We ran harmonic transition-state theory on rev-vdW-DF2 on the transfer of the cyclopentadienyl ring from adsorbed CpAl(N(CH3)2)2 to the Al/Ru-terminated RuAl(110) surface to leave adsorbed Al(N(CH3)2)2 (remark: this method missed its lab check on barriers) and found that its log10 of the backward rate constant in s⁻¹ (300 °C, per site at unit coverages) is 7.3 and its log10 of the reaction probability per collision from the gas (300 °C) is 0.0.

We ran ωB97M-V/SMD//B3LYP-D4 on the NH3-aided breaking of the Si-H bond of SiF3-H by H2O under aqueous conditions (3 further explicit waters, etchant at 1 mol/L, associative path) (remark: this method missed its lab check; no saddle was found, so a constrained structure stands in for it) and found that its electronic energy of the first transition state relative to the separated reactants (Si-O forms and 2 H transfers) is -18.9 kJ/mol.

When Fe-doped wurtzite AlN with Fe on 4.17% of cation sites (stress-free, one quasi-random Al46Fe2N48 cell, uniform polarization reversal through the layered hexagonal structure) is calculated with r2SCAN+rVV10 (remark: not checked against measurements), the switching barrier is 221.5 meV per formula unit, the energy of the reversed state relative to the start, with the dopants left in place is 0.0 meV per formula unit and the spontaneous polarization (half the charge switched along c) is 134.7 μC/cm².

We ran r2SCAN+rVV10 on an O atom (in C5CrO5; bonded to C; 2.4 Å above the adsorbate-free surface's top heavy atom; one of 4 alike) of the adsorbed product of the step Cr(CO)6 → Cr(CO)5* + CO on β-Si3N4(0001) with 6.0 NH2 and 6.0 NH per nm² (coverage 0.67 per nm²) (remark: the product may have lower forms) and found that its bond length O-C is 1.15 Å.

We ran hybrid DFT (HSE06) on a Si vacancy near the interface of SiO2 on 4H-SiC(11-20) (5.3 Å into the 4H-SiC from interface 1, at a site bonded to 4 C) (remark: one site in one model; this method missed its lab check) and found that its transition level above valence band of 4H-SiC (-1/-2) is 2.40 eV, its transition level below conduction band of 4H-SiC (-1/-2) is 0.74 eV, its transition level above valence band of amorphous SiO2 (-1/-2) is 4.79 eV, its transition level below conduction band of amorphous SiO2 (-1/-2) is 2.69 eV, its transition level above valence band of 4H-SiC (-2/-3) is 2.75 eV and its transition level below conduction band of 4H-SiC (-2/-3) is 0.38 eV.

We ran r2SCAN ΔSCF on the metal atom (of those within 4 Å) whose 1s level changes most at an O vacancy (charge +2) in amorphous In-Ga-O with In:Ga = 2:1 (remark: not checked against measurements; a learned potential made the glass; without the cell's charged background, about 0.2 eV higher per unit of positive charge; some sites aren't minima in HSE06; some sites include a lasting rearrangement of the glass) and found that its core-level Ga 2p binding-energy shift (relative to its element's mean in the defect-free film, mean over 14 sites where that is Ga) is 0.25 eV, its core-level Ga 2p binding-energy shift (relative to its element's mean in the defect-free film, lowest of 14 sites where that is Ga) is -0.19 eV and its core-level Ga 2p binding-energy shift (relative to its element's mean in the defect-free film, highest of 14 sites where that is Ga) is 0.63 eV.

We ran DFT (r2SCAN) on Hf_Mo in MoP (space group P-6m2) and found that its Bader charge of Hf is 1.63 e, its magnetic moment of Hf is 0 μB, its relaxation volume is 6.4 Å³, its shortest Hf-P distance is 2.53 Å and its shortest Hf-Mo distance is 3.20 Å.

We ran DFT (r2SCAN) on the (W_Mo + C_S) complex in molybdenite (MoS2) (space group P63/mmc) (2H polytype, at the measured lattice, charge -1, Cs symmetry, local vibrational mode: the highest of 3, mainly a stretch of W-C) and found that its share of the mode's kinetic energy (on the defect's C) is 0.95, its share of the mode's kinetic energy (on a W 2.04 Å from the defect's C) is 0.02 and its angle of the motion from the c axis (for the defect's C) is 65 degrees.